Simulation summary

## stillwellite-type barium borophosphate
DFT (r2SCAN) results
m* of holes parallel to the (001) plane: 5.4 m₀
hole effective mass along the c axis: 0.98 m₀

## BiMnPa2O8 (I-4, tetragonal)
DFT (r2SCAN) results
valence-band effective DOS at 300 K: 4.7e+19 cm^-3
valence-band separation Ev1 − Ev2 within the VBM spin channel: 0.11 eV
ΔE to VB top of opposite spin: 0.59 eV

## Fe4Ni15Al (P4/mmm, tetragonal)
DFT (r2SCAN) results
average volume per atom: 10.9 Å3/atom

## Ga2GeTe4 (I-4)
r2SCAN+rVV10 results
electron mass m* in the basal (ab) plane: 0.34 m₀
electron m* (∥ c): 0.92 m₀

## Cs2SrH4 (I4/mmm, tetragonal)
r2SCAN+rVV10 results
mean Bader charge on cesium atoms: 0.77 e
mean Bader charge on strontium atoms: 1.51 e
mean Bader charge on hydrogen atoms: -0.76 e

## Na2NpS3 (C2/m, monoclinic)
DFT (r2SCAN) results
NN Np–S separation: 2.70 Å
NN Na–S separation: 2.81 Å

## Ca2Zn4GaAl3 (P-4m2)
DFT (r2SCAN) results
calculated band-gap energy: 0.00 eV

## Rb2Cd2Po2S (C2/m)
r2SCAN+rVV10 results
me*[010]: 0.14 m₀
electron effective mass perpendicular to the bc plane: 0.16 m₀
electron m* (∥ c): 0.23 m₀

## La2PdGa2 (C2/m, monoclinic)
DFT (r2SCAN) results
hyperbolic bandwidth: 0.00 eV
absorptive part ε2 of the interband dielectric function averaged from 800 to 2500 nm: 39

## ScCuB4 (Pbam)
DFT (r2SCAN) results
colour parameter L*: 70
CIELAB red-green coordinate a*: 3
colour coordinate b*: 0.00
chroma (C*ab): 3

## Sc2PO (R-3m)
DFT (r2SCAN) results
mean Bader charge on scandium atoms: 1.68 e
mean Bader charge on phosphorus atoms: -1.81 e
mean Bader charge on oxygen atoms: -1.54 e

## Rb2PtRh2S4 (Fmmm, orthorhombic)
hybrid DFT (HSE06) results
max. abs. magnetic moment per Rh atom (within atomic spheres): 0.71 Bohr magnetons

## Ru3Ir5 (Cmmm, orthorhombic)
DFT (r2SCAN) results
DOS at EF with SOC: 0.93 per eV per atom
E_coh (SOC): 6.33 eV per atom

## Mg2ZrRh4Sn (P4/mmm, tetragonal)
DFT (r2SCAN) results
occupation n_5p per Sn atom: 3.0
occupied Sn 5p band center relative to the Fermi level: -4.26 eV

## Nb2Rh3Pt3 (Pmmm, orthorhombic)
DFT (r2SCAN) results
density of states at the Fermi energy: 0.50 per eV per atom

## V2O3F3 (P1)
r2SCAN+U shifted to the HSE06 gap results
principal refractive index at 589 nm approximately along b*: 1.72
principal refractive index at 589 nm (axis inclined 38° to c): 2.20
n (λ = 589 nm, E at 40° to a): 2.46

## ScMgCuAu (F-43m, cubic)
DFT (r2SCAN) results
spectral reflectance R(λ) at 450 nm: 38 %
spectral reflectance R(λ) at 550 nm: 44 %
spectral reflectance R(λ) at 633 nm: 63 %
spectral reflectance R(λ) at 650 nm: 68 %

## GaBi (gallium bismuthide) (C2/m, monoclinic)
r2SCAN+rVV10 results
spectral reflectance R(λ) at 450 nm: 79 %
spectral reflectance R(λ) at 550 nm: 85 %
spectral reflectance R(λ) at 633 nm: 85 %
spectral reflectance R(λ) at 650 nm: 85 %

## Mg5Rh4Pt (P4/mmm, tetragonal)
DFT (r2SCAN) results
volume-normalized absorption cross section of a small nanosphere in water (400–700 nm): 25 μm²/μm³
volume-normalized absorption cross section of a small nanosphere in water (700–1350 nm): 5.1 μm²/μm³

## NbNiGa (F-43m, cubic)
DFT (r2SCAN) results
energy offset between the first and second valence bands: 0.00 eV

## Mg3Cu4Ga2 (C2/m)
DFT (r2SCAN) results
Im ε_inter at ħω = 0.5 eV: 45
Im ε_inter at ħω = 0.75 eV: 48
Im ε_inter at ħω = 1 eV: 46
Im ε_inter at ħω = 1.25 eV: 44
Im ε_inter at ħω = 1.5 eV: 33
Im ε_inter at ħω = 2 eV: 13

## K2TlGaBr4 (P2/m, monoclinic)
r2SCAN+rVV10 results
energy above the convex hull: 84 meV/atom
cohesive energy: 2.97 eV per atom
density: 4.08 g cm⁻³
SOC-corrected formation energy: -1.299 eV per atom

## Y3Ni4Zn2 (Amm2, orthorhombic)
DFT (r2SCAN) results
real part of the relative permittivity at 633 nm: -6.5
dielectric loss factor ε″ at 633 nm wavelength: 19

## NiPtS4 (P2/m, monoclinic)
r2SCAN+rVV10 results
modulus of elasticity in shear: 25.1 GPa
Young's modulus of elasticity: 64.1 GPa
Poisson's ratio: 0.28
density: 5.69 g cm⁻³
K: 32.5 GPa
Ranganathan–Ostoja-Starzewski anisotropy index: 8.7

## La3Pd5 (P-62m, hexagonal)
DFT (r2SCAN) results
density of states at the Fermi energy: 0.39 per eV per atom

## WIrPt (Imm2, orthorhombic)
DFT (r2SCAN) results
wavelength of the dip in reflectivity: 650 nm
reflectivity at the dip wavelength: 58 %

## Mn6Co5Ru (Immm, orthorhombic)
DFT (r2SCAN) results
NN Mn–Co separation: 2.46 Å
NN Mn–Ru separation: 2.52 Å

## Ti4C2BiAs (P-6m2, hexagonal)
DFT (r2SCAN) results
Im ε_inter at ħω = 3 eV: 13
Im ε_inter at ħω = 5 eV: 13

## SrAgZn2Sn (Imm2, orthorhombic)
DFT (r2SCAN) results
volume-normalized absorption cross section of a small nanosphere in water (400–700 nm): 19 μm²/μm³
volume-normalized absorption cross section of a small nanosphere in water (700–1350 nm): 6.3 μm²/μm³

## Mg3Au2Ga (P4/mmm, tetragonal)
DFT (r2SCAN) results
average volume per atom: 17.9 Å3/atom

## Y2Zn15Al2 (R-3m)
DFT (r2SCAN) results
colour parameter L*: 84
CIELAB red-green coordinate a*: 1
colour coordinate b*: -4
chroma (C*ab): 4

## BaRu4Si4 (P42/n, tetragonal)
DFT (r2SCAN) results
unscreened free-carrier plasma energy ħω_p: 2.77 eV
smallest principal value of unscreened ħω_p: 1.18 eV
energy of the lowest-lying plasmon: 17.11 eV
solar energy absorption of an opaque layer: 53 %
visible light transmittance of a 10 nm film: 28 %
hyperbolic bandwidth: 0.41 eV